Simulation summary

crystal & symmetry & functional & remark & cell volume per atom [A^3/atom] \\
\hline
Ga2InN2Sb & Cm & HSE12s & doubtful: it relaxed to a cell whose proportions differ from the given one's by over 8% & 17 \\